DFT results

* MgNbCu4 [F-43m]: LDA formation energy per atom 0.06 eV atom⁻¹
* inverse perovskite Ca3SnO, under biaxial strain of +2.25% in the (110) plane: HSE06 crystal density 3.626 g cm⁻³, average nearest-neighbor distance ⟨dNN⟩ 2.631 Å, shortest Sn–X distance (X in the first shell) 3.388 Å, maximum distance from Sn to its first-shell neighbors 3.490 Å, strain component in the direction normal to (110) -0.748 %